Calculated properties

We ran r2SCAN on the (10-11) surface of MgGeF6 in R-3 (ending in half a plane of Mg over F, from the bulk band edges) and found that its CBM depth below vacuum is 3.99 eV.

When the BaCo2(PO4)2(01-12) surface in R-3 (terminated by O over Co, from the bulk band edges) is calculated with HSE06, the CBM depth below vacuum is 2.57 eV.

We ran HSE06 on the (10-14) surface of CrF3 in R-3c (ending in half a plane of CrF over F, from the bulk band edges) and found that its CBM depth below vacuum is 6.20 eV.

We ran r2SCAN on the CaMgGe(001) surface in Pnma (terminated by Ca over Ge, from the bulk band edges) and found that its CBM depth below vacuum is 2.21 eV.

We ran r2SCAN+rVV10 on the Cs2PdI2Br4(101) surface in I4/mmm (terminated by Cs over 2 Br, from the bulk band edges) and found that its CBM depth below vacuum is 4.60 eV.

When the Ag2CuVTe4(001) surface in P-42m (terminated by a half-occupied layer of Cu over 2 Te, from the bulk band edges) is calculated with HSE06, the CBM depth below vacuum is 3.52 eV.

When a (02-21)-oriented surface of Li2(BH4)(NH2) in R-3 (terminated by H over 2 H, from the bulk band edges) is calculated with r2SCAN, the CBM depth below vacuum is 1.37 eV.

We ran r2SCAN+rVV10 on the HgCd3Te4(114) surface in P-4m2 (terminated by HgCd3Te4 over HgCd3Te4, from the bulk band edges) and found that its CBM depth below vacuum is 4.67 eV.

When the InAlO3(10-10) surface in P6_3/mmc (terminated by AlO2 over In2O2, from the bulk band edges) is calculated with r2SCAN, the CBM depth below vacuum is 3.20 eV.

We ran HSE06 on the MgNiO2(110) surface in P4/mmm (terminated by MgNiO2 over MgNiO2, from the bulk band edges) and found that its CBM depth below vacuum is 0.97 eV.

When the SrCrF4(101) surface in I4/mcm (terminated by F over Sr, from the bulk band edges) is calculated with r2SCAN+U, the CBM depth below vacuum is 0.60 eV.

When the Y2MnSe4(111) surface in Fd-3m (terminated by a half-occupied layer of Y over Mn, from the bulk band edges) is calculated with HSE06, the CBM depth below vacuum is 3.35 eV.